Compound  Symmetry  Case  Functional  Remark  Formation energy [eV]
tetragonal Ru$_{2}$NiB$_{2}$  P4/mbm  point defect V$_{B}^{0}$, 40-atom cell, from the pure elements  DFT (LDA)  doubtful: it includes the strain energy of another functional's geometry  0.98